Computed values

PBE predicts that CuCa<sub>2</sub>GaSe<sub>4</sub> (space group I-42m, No. 121) has a hole effective mass (harmonic mean over directions) of 3.836 m0, an elastic stiffness constant C<sub>11</sub> of 45.30 GPa, an elastic stiffness constant C<sub>12</sub> of 37.59 GPa, an elastic stiffness constant C<sub>13</sub> of 37.33 GPa and an elastic stiffness constant C<sub>33</sub> of 64.18 GPa. PBE0@PBE gives Sn<sub>3</sub>Zn<sub>5</sub>Se<sub>7</sub>Te (space group Pm, No. 6) a calculated direct band gap of 2.719 eV. PBEsol predicts that GaSbSeTe<sub>2</sub> (space group Imm2, No. 44) (+0.5% [001] uniaxial strain) has a strain energy E<sub>s</sub> of 0.084 meV atom⁻¹ and a σ (uniaxial, tension positive) of 0.299 GPa. PBE+D3(BJ) predicts that TiMo2ReS8 (space group Imm2, #44) has a formation energy per atom of -1.01 eV per atom.